Calculated properties

At the r²SCAN-L level, Sr₂Pt₄Si₃ in I4̄m2 (-3% biaxial (100) strain at constant perpendicular cell length) shows a R(589 nm) of 47.49 %, a RI at 589 nm of 2.566, an extinction coefficient at 589 nm of 2.613, a RI at 193 nm of 1.460 and an extinction coefficient at 193 nm of 1.571.
According to PBEsol+SOC, Sr2FeMoO6 in P4/mmm has a magnetic moment of 0.33 μ_B/atom. Experiment gives Sr2FeMoO6 (double perovskite, I4/m) a saturation moment per atom of 0.31 μB (bulk, reduced by Fe/Mo anti-site disorder).